Simulation summary

r2SCAN+rVV10 predicts that Cd-doped wurtzite ZnS with Cd on 41.7% of cation sites (unstressed, disorder represented by a single Zn28Cd20S48 quasirandom cell) (remark: not checked against measurements) has a longitudinal sound speed along c at open circuit of 5.29 km/s.

PBEsol gives Ga-doped wurtzite Zn0.67Mg0.33O with Ga on 4.17% of cation sites and charge-compensating vacancies on 2.08% of cation sites (unstressed, disorder represented by a single Zn29Mg16Ga2O48 quasirandom cell) (remark: not checked against measurements) a longitudinal sound speed along c at open circuit of 6.50 km/s.

r2SCAN+rVV10 predicts that As-doped wurtzite AlN (2.08% anion substitution) (Al48N47As cell at its equilibrium lattice parameters) has a longitudinal sound speed along c at open circuit of 10.96 km/s.

r2SCAN+rVV10 gives Ga-doped wurtzite Zn0.67Mg0.33O with Ga on 8.33% of cation sites and charge-compensating vacancies on 4.17% of cation sites (unstressed, disorder represented by a single Zn26Mg16Ga4O48 quasirandom cell) (remark: not checked against measurements) a longitudinal sound speed along c at open circuit of 6.31 km/s.

r2SCAN gives Fe-doped wurtzite GaN with Fe on 4.17% of cation sites (unstressed, disorder represented by a single Ga46Fe2N48 quasirandom cell) (remark: not checked against measurements) a longitudinal sound speed along c at open circuit of 8.09 km/s.

r2SCAN gives GaN (wurtzite), Be content 4.17% and Zr content 4.17% of cation sites (unstressed, disorder represented by a single Ga44Be2Zr2N48 quasirandom cell) (remark: not checked against measurements) a longitudinal sound speed along c at open circuit of 7.96 km/s.

PBEsol predicts that Cd-doped wurtzite ZnS with Cd on 8.33% of cation sites (unstressed, disorder represented by a single Zn44Cd4S48 quasirandom cell) (remark: not checked against measurements) has a longitudinal sound speed along c at open circuit of 5.79 km/s.

HSE06 predicts that GaN (wurtzite), Sr content 8.33% and Sn content 8.33% of cation sites (unstressed, disorder represented by a single Ga40Sr4Sn4N48 quasirandom cell) (remark: not checked against measurements) has a longitudinal sound speed along c at open circuit of 7.29 km/s.

r2SCAN+rVV10 predicts that AlN (wurtzite, overall cation-site occupancy: Mg 25%, Zr 25%, dopants only in every other basal plane) (Al24Mg12Zr12N48 cell at its equilibrium lattice parameters) has a longitudinal sound speed along c at open circuit of 7.83 km/s.

r2SCAN+rVV10 predicts that wurtzite GaN with Be on 8.33% of the cation sites and Hf on 8.33% of the cation sites (stress-free, one quasi-random Ga40Be4Hf4N48 cell) (remark: not checked against measurements) has a longitudinal sound speed along c at open circuit of 7.46 km/s.